With rVV10, we obtain for a 2D slab of rhombohedral SnSe₂ (space group R3̄m) (2-layer-thick film) an E_vac − E_CBM of 5.77 eV. When SnSe2 (P-3m1) is measured, the electron affinity is 5.18 eV (n-type).